r²SCAN on HSE06 geometries run on zinc-blende SiGe in F-43m, Hg on Si's site, an ordered alloy, charge +1, spin 3/2, about Td symmetry, nucleus: Hg with 4 Ge at 2.59 to 2.60 Å, part of the defect and with the most spin (remark: the ground state is unsure; probably depends on the cell's size; sensitive to the k-mesh; the isotropic part lacks core polarization) finished: ¹⁹⁹Hg isotropic hyperfine coupling constant A_iso = -456 MHz, anisotropic ¹⁹⁹Hg hyperfine constant b (A∥ = a + 2b) = 0.00 MHz
HSE06 hybrid DFT run on tetragonal rutile SnO2, Hg_Sn, charge 0, spin 1, about D2h symmetry, nucleus: Hg with 6 O at 2.13 to 2.17 Å, part of the defect and with the most spin (remark: the isotropic part lacks core polarization) finished: ¹⁹⁹Hg isotropic hyperfine coupling constant A_iso = -1530 MHz, anisotropic ¹⁹⁹Hg hyperfine constant b (A∥ = a + 2b) = -17.5 MHz
r²SCAN on HSE06 geometries run on beta-Si3N4 in P63/m, Hg on Si's site, charge 0, spin 1, about Cs symmetry, nucleus: Hg with 4 N at 2.04 to 2.16 Å, part of the defect, 2.16 Å from the atom with the most spin (remark: the isotropic part lacks core polarization) finished: ¹⁹⁹Hg isotropic hyperfine coupling constant A_iso = -378 MHz, anisotropic ¹⁹⁹Hg hyperfine constant b (A∥ = a + 2b) = 41.7 MHz